Within one-shot HSE06 on r2SCAN+rVV10 orbitals and geometries, a free-standing (111) film of 5 cation layers cut from non-polar orthorhombic (Pbcn) Hf0.5Zr0.5O2 (indexed on a 4.9 × 5.7 × 5.2 Å cell, Hf and Zr in alternate planes, with 2 × (O replaced by NH) on each face per 48 Å² cell) (remark: this method missed its lab check; it may have no barrier to the lower form; sensitive to the arrangement of H; only metastable; the k-mesh can miss a band edge) is found to have an ionisation energy (from the bulk band edge, face with the higher vacuum level) of 7.88 eV and an ionisation energy (from the bulk band edge, face with the lower vacuum level) of 7.75 eV.
a free-standing (112) film of 8 cation layers cut from tetragonal (P42/nmc) HfO2 (indexed on a 3.6 × 3.6 × 5.2 Å cell, with 3 HCl taken up on each face per 36 Å² cell) was studied in r2SCAN+rVV10 (remark: the same calculation in HSE06 missed its lab check; it may have no barrier to the lower form; sensitive to the arrangement of H; only metastable; the k-mesh can miss a band edge), where its ionisation energy (from the bulk band edge, face with the higher vacuum level) equals 8.99 eV and its ionisation energy (from the bulk band edge, face with the lower vacuum level) equals 8.83 eV.
a free-standing (111) film of 5 cation layers cut from cubic (Fm-3m) ZrO2 (with 1 HF taken up on each face per 45 Å² cell) was studied in r2SCAN+rVV10 (remark: not checked against measurements; the film left that phase as it relaxed, and what it became depends on the search; sensitive to the arrangement of H; the k-mesh can miss a band edge), where its ionisation energy (mean of both faces) equals 7.52 eV, its electron affinity (mean of both faces) equals 2.95 eV and its theoretical band gap (counting any surface states) equals 4.58 eV.